Calculated properties

1. freestanding HfO2 membrane with (111) faces and 6 cation layers, derived from the polar oIII polymorph (Pca2_1), polar axis c, 1 × (OH⁻ on +P face, H⁺ on −P face) per 45 Å² cell, 2 Y on Hf sites and 1 O vacancy per cell, dopants in the outermost cation plane on the positive side: r2SCAN on r2SCAN+rVV10 geometries (remark: the same calculation in r2SCAN+rVV10 missed its lab check; includes a lasting rearrangement of the host) segregation energy from the film's middle (negative if favorable) -1.261 eV per Y